Computed values

When Ni₃Sn₂Sb₂ (#8) is calculated with DFT-PBEsol (remark: without LO-TO splitting), the highest Γ-point phonon frequency is 247 cm⁻¹. When a neutral vacancy on the Te sublattice (site 3 of 7) in Bi₂Sb₄S₂Te₇ (#156) (45-atom simulation cell) is calculated with r2SCAN+D3(BJ), the mean outward displacement of first-shell atoms from the defect site is -0.185 Å and the max. displacement of host atoms is 0.344 Å. We ran DFT-HSE06 on CuGaOS(001) (#14) (8.8 Å thick film) and found that its IP is 5.97 eV. When MgY₂ZrO₆ (#14) is calculated with DD-RSH-CAM, the theoretical largest gap near EF is 7.600 eV and the theoretical highest occupied to lowest unoccupied eigenvalue gap is 7.600 eV. When a neutral vacancy on the Mn sublattice (site 1 of 3) in V₂Mn₃CoSi₂ (#160) (32-atom cell, chemical potentials of the pure elements) is calculated with PET-OMat-S (machine-learned potential), the formation energy is 1.91 eV. We ran PBEsol+DMFT on RuNbO₄ (#113) and found that its theoretical band gap is 0.00 eV. We ran r2SCAN+D3(BJ) on HfTaS₂Se₂ (#12) and found that its formation enthalpy is -1.36 eV per atom. We ran DFT-r2SCAN on a neutral vacancy on the Co sublattice in TaCo₂Al₅ (#139) (40-atom simulation cell) and found that its mean outward displacement of first-shell atoms from the defect site is -0.014 Å and its max. displacement of host atoms is 0.084 Å. We ran B3LYP on a neutral S vacancy (site 5 of 5) in Sn2Pt2S7Te (Cm) (24-atom cell) and found that its theoretical largest gap near EF is 0.989 eV and its theoretical highest occupied to lowest unoccupied eigenvalue gap is 0.989 eV. When V₄CP₂N (#164) is calculated with optB88-vdW, the density of electronic states g(E) within roughly 0.4 eV on either side of the Fermi level is 0.648 states/eV per atom. We ran DFT-HSE06 on Cr2RhN (R3m) (remark: doubtful: it includes the strain energy of another functional's geometry) and found that its formation enthalpy is 0.34 eV per atom. We ran DFT-PBEsol on the (100) surface of Sc5GeSe5 (C2/m) (5.7 Å film) and found that its surface energy is 1.43 J m⁻². We ran MS-PBEl on La₃AlO(100) (#63) (7.6 Å thick film) (remark: doubtful: it includes the strain energy of another functional's geometry) and found that its surface energy is 0.80 J m⁻². We ran DFT-r2SCAN on the (100) surface of LaPdGa2Si (Imm2) (12.5 Å film) and found that its surface energy is 1.19 J m⁻². When Ta4In (C2/m) is calculated with DFT-HSE06 (remark: doubtful: it includes the strain energy of another functional's geometry), the formation enthalpy is 0.03 eV per atom. We ran DFT-HSE06 on Sc₂Al₃Ge₂ (#12) (remark: doubtful: it includes the strain energy of another functional's geometry) and found that its formation enthalpy is -0.53 eV per atom.